First-principles data

formula	system	theory	remark	result
free-standing Hf₀.₅Zr₀.₅O₂ slab (parent phase: polar orthorhombic Pca21, orientation: (101), cation layers: 8)	polar axis along c, alternating Hf and Zr planes, 3 NH₃ adsorbed per 37 Å² surface cell on each side	r2SCAN+rVV10	not checked against measurements; includes the effect of the field from its faces' net charge; it may have no barrier to the lower form; only metastable	slab energy in excess of the bulk crystal and free NH₃ at 0 K, divided by the total area of both surfaces 0.653 J/m2; energy with respect to the bulk monoclinic (P21/c) phase and isolated NH₃ at 0 K 226.2 meV per cation; E − E_min (E_min: lowest energy found for this film) 44 meV per cation
a free-standing (001) film of 8 cation layers cut from polar orthorhombic (Pca21) ZrO2	polar axis c, bare, faces named by its polarization as cut	LDA on r2SCAN+rVV10 geometries	not checked against measurements; the film left that phase as it relaxed, and what it became depends on the search	surface excess energy per unit area relative to the parent crystal, averaged over both sides 1.647 J/m2; relative energy with the bulk monoclinic (P21/c) phase set to zero 383.0 meV per cation; E_vac at the face with positive polarisation charge referenced to E_vac at the face with negative polarisation charge 0.00 eV